| Crystal | Space group | System | Theory | Incompressibility [GPa] | observed |
|---|---|---|---|---|---|
| aluminum gallium phosphide (AlGa2P3) | P3m1, no. 156 | on the lattice of AlGa2As3 | PBEsol | 48 | - |
| strontium titanium niobium oxide (Sr2TiNbO6) | P4/mmm, no. 123 | - | LDA | 201 | - |
| zirconium tantalum tungsten carbide (ZrTa3WC5) | Cm, no. 8 | - | MACE-MPA-0 (machine-learned potential) | 367 | - |
| cubic perovskite PbTiO3 | - | - | PBE | 172 | PbTiO3 (tetragonal perovskite, P4mm): bulk modulus 88 GPa (single crystal, Brillouin light scattering) |
| rock salt PbTe | Fm-3m, no. 225 | - | PBEsol | 45 | bulk modulus 41.1 GPa (303 K) |
| LaZnPO | P4/nmm, no. 129 | - | SevenNet-0+D3(BJ) (machine-learned potential) | 80 | - |
| B2 MgLu | - | - | PBE | 46 | - |
| hexagonal BaCl2 | - | - | r2SCAN | 37 | BaCl2 (Pnma): bulk modulus 47.2 GPa |
| WMoSe2Te2 | P-6m2, no. 187 | - | MACE-MPA-0+D3(BJ) (machine-learned potential) | 42 | - |
| platinum bismuth antimonide (Pt4Bi7Sb) | R3, no. 146 | - | PET-OMat-S (machine-learned potential) | 73 | - |
| CuFeHf2O6 | R3 | - | MACE-MPA-0 (machine-learned potential) | 149 | - |
| manganese iridium cobalt nitride (Mn6IrCoN2) | Fm-3m, no. 225 | - | SevenNet-l3i5 (machine-learned potential) | 119 | - |